r2SCAN + spin-orbit coupling predicts that Ca₄O₃F₂ (C2/m) has a magnitude of the valence-band spin splitting of 0.00 meV, a coefficient α of the SOC-induced valence-band spin splitting of 0.00 eV Å, a spin splitting of the conduction band of 0.00 meV and a conduction-band spin-splitting constant α of 0.00 eV Å.
r2SCAN+rVV10 predicts that Y₂PbI₂ (R3̄m) has a barycentre of the filled part of the I 5p band referenced to the valence band edge Ev of -4.07 eV.